With r2SCAN+rVV10, we obtain for cubic TlInBr₂ (Fm-3m) a wavenumber of the softest optical phonon of 27 cm-1 and a maximum zone-center phonon frequency with LO-TO splitting of 117 cm-1.
With r2SCAN, we obtain for tetragonal NaMg₂CdIn₂ (P4/mmm) a mean atomic volume of 23 Å3/atom.